First-principles data

Cs3Co(NO2)6 (Fm-3), (111) surface, ending in half a plane of Cs over 3 O | r2SCAN+U | energy of occupied surface states above the valence band maximum 0.17 eV | average surface stress (f_xx + f_yy)/2 (positive in tension) 0.1 N/m
(101) cotunnite-type lead dibromide surface, terminated by Br over Pb | r2SCAN+rVV10 | energy of occupied surface states above the valence band maximum 0.20 eV | empty surface state depth below E_C 0.24 eV | average surface stress (f_xx + f_yy)/2 (positive in tension) 0.4 N/m